{"formula": "melilite-type Ba2CuGe2O7", "xc": "r²SCAN", "mh* (ab plane) [mₑ]": 7.8}
{"formula": "RaInP", "sg": "Pnma", "xc": "r2SCAN+rVV10", "mean atomic volume [Å³ per atom]": 32}